DFT results

compound  space group  theory  ΔH_f [eV/atom]
In2Lu  #191  GAM  -0.22